Calculations on MoSeS in P-6m2 (at 300 K) with r²SCAN+rVV10 yield a lattice thermal conductivity (a) of 70 W/(m K), a lattice thermal conductivity (b) of 70 W/(m K) and a lattice thermal conductivity (c) of 1.6 W/(m K).
Calculations on Ni₃CaCs₄F₁₂ in R-3m with r²SCAN+U yield a net magnetic moment of 0.3 μB per atom.
Calculations on Ti₅Ge₃ in P6₃/mcm with r²SCAN yield a vibrational free energy (50 K) of 40 meV/atom, a vibrational free energy (100 K) of 38 meV/atom, a vibrational free energy (200 K) of 25 meV/atom, a vibrational free energy (298 K) of 2 meV/atom, a vibrational free energy (600 K) of -109 meV/atom and a vibrational free energy (1000 K) of -316 meV/atom.
Calculations on Hf₃Gd₄O₁₂ in P-1 (at 300 K) with r²SCAN yield a frequency below which heat is carried (50%) of 54 cm-1 and a frequency below which heat is carried (90%) of 138 cm-1.
Calculations on stannite Cu2ZnGeSe4 in I-42m with r²SCAN yield a mean linear thermal expansion (100 K) of 5.7 ppm/K, a mean linear thermal expansion (200 K) of 9.2 ppm/K, a mean linear thermal expansion (300 K) of 10.1 ppm/K, a mean linear thermal expansion (400 K) of 10.4 ppm/K, a mean linear thermal expansion (500 K) of 10.6 ppm/K and a mean linear thermal expansion (700 K) of 10.8 ppm/K.
With r²SCAN+U and HSE06, we obtain for Sr2V3O9 in Cc a strongest infrared line of 771 cm-1, a strongest infrared line's intensity of 2452 km/mol, a total infrared intensity of 13047 km/mol and a highest polar longitudinal frequency of 978 cm-1.
With r²SCAN, we obtain for Ti₂Sc₂N₃ in C2/m a theoretical band gap of 0.0 eV.
Calculations on ZrNi₂Sb in P6₃/mmc with PBEsol+SOC yield a resistivity at 300 K of 53 μΩ cm.
Calculations on Mn₃P₄O₁₄ in P-1 with r²SCAN+U (remark: has imaginary modes; without LO-TO splitting) yield a highest zone-center phonon frequency of 1201 cm⁻¹.
With r²SCAN, we obtain for w-BN in P63mc (at 600 K) a frequency below which heat is carried (50%) of 530 cm-1 and a frequency below which heat is carried (90%) of 781 cm-1.
With r²SCAN+U, we obtain for VMnLiO₄ in Cmcm (at 300 K) a lattice thermal conductivity (a) of 6.0 W/(m K), a lattice thermal conductivity (b) of 5.5 W/(m K) and a lattice thermal conductivity (c) of 7.0 W/(m K).
With r²SCAN, we obtain for TaSr₆O₈ in Fm-3m (remark: may be too low, without LO-TO splitting) a highest phonon frequency of 686 cm-1.